At the LAK level, Ni3Pt5Si4 (C2, monoclinic) (remark: doubtful: it includes the strain energy of another functional's geometry) shows a ΔE relative to the I-42m ordered structure (75% unlike pairs) of 33.02 meV per atom.